Computed values

- CsBaPO4 in P21/m: r2SCAN+SOC spin-orbit-induced spin splitting in the valence band 0.00 meV, k-linear spin-splitting coefficient of the valence band 0.00 eV Å, conduction-band spin splitting 0.00 meV, spin-splitting coefficient αCB 0.00 eV Å
- Ca2Ga2GeO7 in P21: r2SCAN+SOC spin-orbit-induced spin splitting in the valence band 0.00 meV, conduction-band spin splitting 0.00 meV